Simulation summary

* WTaB2 (C2/m): DFT-PBEsol shear modulus μ 210 GPa, E 521 GPa